First-principles data

Q: What does r2SCAN+D3 give for amorphous gallium-arsenic-tellurium (6 at.% Ga, 24 at.% As and 70 at.% Te) (remark: a learned potential made the glass)?
A: The formation energy per atom is 0.0487 eV per atom.

Task: estimate the r2SCAN+rVV10 result for a-Hf-La-Al-Zr-O (cation ratio Hf:La:Al:Zr = 37:31:25:7) (remark: a learned potential made the glass).
Answer: mass per unit volume 6.724 g/cc, E-modulus 117 GPa, average cation coordination number 6.06, mean nearest-neighbour bond distance 2.196 Å and formation energy per atom -3.64 eV per atom

Task: estimate the r2SCAN with HSE06's shift result for amorphous Si50Ba34Zr16 oxide (remark: a learned potential made the glass).
Answer: theoretical optical band gap (Tauc) 5.80 eV and refractive index at a wavelength of 633 nm 1.712

Q: What does DFT-r2SCAN give for a-Zr24.6Y13.9O44.3N17.2 (remark: a learned potential made the glass)?
A: The static dielectric constant ε0 is 22.4.

Q: What does DFT-r2SCAN give for amorphous Si59Al35Ti6 oxide (remark: a learned potential made the glass)?
A: The theoretical bandgap energy with band tails included is 3.20 eV.

Q: What does r2SCAN with HSE06's shift give for amorphous germanium-arsenic-tellurium-selenium (43 at.% Ge, 20 at.% As, 19 at.% Te and 18 at.% Se) (remark: a learned potential made the glass)?
A: The refractive index at a wavelength of 1550 nm is 4.185.

Task: estimate the r2SCAN with HSE06's shift result for amorphous Si73B27 oxynitride with 64% N (remark: a learned potential made the glass).
Answer: theoretical optical band gap (Tauc) 4.74 eV and refractive index at a wavelength of 633 nm 1.801

Q: What does r2SCAN with HSE06's shift give for a-Si37.2O39.6N23.2 (remark: a learned potential made the glass)?
A: The theoretical optical band gap (Tauc) is 5.35 eV and the refractive index at a wavelength of 633 nm is 1.709.

Q: What does DFT-r2SCAN give for amorphous W57P25Ti18 (remark: a learned potential made the glass)?
A: The mass per unit volume is 13.10 g/cc, the average number of nearest neighbors per atom is 11.8, the mean nearest-neighbour bond distance is 2.792 Å and the formation energy per atom is -0.152 eV per atom.

Task: estimate the r2SCAN+rVV10 result for a-La38.9Si4.8O32.6N23.6 (remark: a learned potential made the glass).
Answer: mass per unit volume 6.007 g/cc, E-modulus 75.0 GPa, average cation coordination number 5.67, mean nearest-neighbour bond distance 2.430 Å and formation energy per atom -2.64 eV per atom

Q: What does r2SCAN+D3 give for amorphous As27Ge18Si13Te34.4Se7.6 (remark: a learned potential made the glass)?
A: The formation energy per atom is 0.0325 eV per atom.

Task: estimate the DFT-r2SCAN result for amorphous Zr58Si25Nb17 oxide (remark: a learned potential made the glass).
Answer: static dielectric constant ε0 18.8

Task: estimate the a learned potential result for amorphous Si65Ta21La14 oxide.
Answer: density (d) 3.849 g/cc, number density 65.00 atoms/nm³ and average cation coordination number 4.658

Q: What does DFT-r2SCAN give for amorphous Si66N34 at 2.657 g/cm³ (remark: a learned potential made the glass)?
A: The static dielectric constant ε0 is 13.5.

Task: estimate the r2SCAN+rVV10 result for amorphous germanium-antimony-tellurium-selenium (27 at.% Ge, 28 at.% Sb, 6 at.% Te and 39 at.% Se) (remark: a learned potential made the glass).
Answer: mass per unit volume 5.183 g/cc, E-modulus 25.6 GPa, average number of nearest neighbors per atom 2.88, mean nearest-neighbour bond distance 2.612 Å and formation energy per atom -0.0658 eV per atom

Q: What does DFT-r2SCAN give for a-(Hf0.85Ti0.15)O2 (remark: a learned potential made the glass)?
A: The static dielectric constant ε0 is 20.2.

Q: What does r2SCAN+rVV10 give for a-Si0.822B0.078N0.1:H (10 at.% H, ρ = 2.153 g/cm³) (remark: a learned potential made the glass)?
A: The E-modulus is 103 GPa, the mean nearest-neighbour bond distance is 2.235 Å, the formation energy per atom is 0.116 eV per atom and the pressure (p) is -2.3 GPa.

Q: What does r2SCAN+rVV10 give for a-Al20Si19.3O44.9N15.8 (remark: a learned potential made the glass)?
A: The mass per unit volume is 2.835 g/cc, the E-modulus is 139 GPa, the average cation coordination number is 4.19, the mean nearest-neighbour bond distance is 1.752 Å and the formation energy per atom is -2.52 eV per atom.

Q: What does DFT-r2SCAN give for a-(Hf0.68Ti0.32)O2 (remark: a learned potential made the glass)?
A: The static dielectric constant ε0 is 21.0.

Q: What does r2SCAN with HSE06's shift give for amorphous In81W13Zn6 oxide (remark: a learned potential made the glass)?
A: The theoretical optical band gap (Tauc) is 2.89 eV and the refractive index at a wavelength of 633 nm is 2.126.

Q: What does r2SCAN+rVV10 give for amorphous germanium-tellurium-sulfur (20 at.% Ge, 34 at.% Te and 46 at.% S) (remark: a learned potential made the glass)?
A: The mass per unit volume is 3.936 g/cc, the E-modulus is 17.6 GPa, the average number of nearest neighbors per atom is 2.44, the mean nearest-neighbour bond distance is 2.396 Å and the formation energy per atom is -0.126 eV per atom.

Task: estimate the r2SCAN with HSE06's shift result for amorphous Sn78In22 oxide (remark: a learned potential made the glass).
Answer: refractive index at a wavelength of 633 nm 2.077

Q: What does r2SCAN+rVV10 give for a-Sn-In-Ga-Zn-O (cation ratio Sn:In:Ga:Zn = 57:20:14:9) (remark: a learned potential made the glass)?
A: The mass per unit volume is 6.544 g/cc, the E-modulus is 127 GPa, the average cation coordination number is 5.66, the mean nearest-neighbour bond distance is 2.066 Å and the formation energy per atom is -1.79 eV per atom.

Q: What does DFT-HSE06 give for amorphous antimony-tellurium-sulfur (20 at.% Sb, 52 at.% Te and 28 at.% S) (remark: a learned potential made the glass)?
A: The theoretical band gap (tail states excluded) is 1.26 eV.

Task: estimate the r2SCAN+rVV10 result for a-Ti-La-Te-O (cation ratio Ti:La:Te = 55:26:19) (remark: a learned potential made the glass).
Answer: mass per unit volume 5.035 g/cc, E-modulus 89.6 GPa, average cation coordination number 5.85, mean nearest-neighbour bond distance 2.150 Å and formation energy per atom -3.04 eV per atom

Q: What does r2SCAN with HSE06's shift give for amorphous Ge50Sb6Se44 (remark: a learned potential made the glass; this method failed a lab check: Tauc gap, between like materials)?
A: The theoretical optical band gap (Tauc) is 0.640 eV.

Task: estimate the r2SCAN with HSE06's shift result for amorphous Zn38Sn36Al26 oxide (remark: a learned potential made the glass).
Answer: refractive index at a wavelength of 633 nm 1.954

Task: estimate the r2SCAN+D3 result for amorphous gallium-germanium-silicon-selenium (6 at.% Ga, 33 at.% Ge, 17 at.% Si and 44 at.% Se) (remark: a learned potential made the glass).
Answer: formation energy per atom -0.162 eV per atom

Task: estimate the DFT-r2SCAN result for a-Hf-Si-Al-O (cation ratio Hf:Si:Al = 67:27:6) (remark: a learned potential made the glass).
Answer: static dielectric constant ε0 14.2

Q: What does r2SCAN with HSE06's shift give for amorphous C47Si46H7 at 2.672 g/cm³ (remark: a learned potential made the glass; this method failed a lab check: refractive index)?
A: The refractive index at a wavelength of 633 nm is 2.808.

Task: estimate the r2SCAN+rVV10 result for a-Bi-Ge-Te-O (cation ratio Bi:Ge:Te = 44:5:51) (remark: a learned potential made the glass).
Answer: mass per unit volume 6.848 g/cc, E-modulus 42.4 GPa, average cation coordination number 4.71, mean nearest-neighbour bond distance 2.149 Å and formation energy per atom -1.25 eV per atom

Task: estimate the r2SCAN+rVV10 result for amorphous silicon-carbon-nitrogen-oxygen (30 at.% Si, 38 at.% C, 22 at.% N and 10 at.% O, ρ = 2.655 g/cm³) (remark: a learned potential made the glass).
Answer: E-modulus 207 GPa, average number of nearest neighbors per atom 3.24, mean nearest-neighbour bond distance 1.683 Å, formation energy per atom -0.556 eV per atom and pressure (p) -1.8 GPa